Calculated properties

| Formula | Symmetry | Functional | Result |
|---|---|---|---|
| gold germanide AuGe4 | Ccce, no. 68 | r²SCAN | average volume per atom 19 Å3/atom |
| Fe5Cr(PO4)6 | R3 | r²SCAN+U | calculated minimum direct energy gap 1.33 eV |